formula  symmetry  theory  bulk modulus B_0 [GPa]
I₃Na₇O₂  I4/mmm  r²SCAN  27
BaP  Pbca  r2SCAN+rVV10  39
Cr-Pd-Au compound CrPd₃Au₄  Immm  r²SCAN  160
C10H6F4O4  P21/c  r2SCAN+rVV10  14
YSc₅N₆ (yttrium scandium nitride)  C2/m  r²SCAN  203
C₁₀H₄F₂  P2₁/c  r2SCAN+rVV10  12
Y₆MnSn₂S₁₄ (yttrium manganese tin sulfide)  P3  r²SCAN  64
silver aluminum diselenide  P4₂/m  r2SCAN+rVV10  15